With MACE-MPA-0 (machine-learned potential), we obtain for Sc5Al3N8 (P2/m, no. 10) (Pm configuration, 46% heteroatomic pairs) an energy relative to the Pm order with 33% unlike pairs of -1.752 meV/atom. Calculations on Ge4SSeTe2 (Pm, no. 6) (Pm configuration, 17% heteroatomic pairs) with r²SCANh (remark: doubtful: it includes the strain energy of another functional's geometry) yield an energy relative to the Pm order with 33% unlike pairs of 6.597 meV/atom.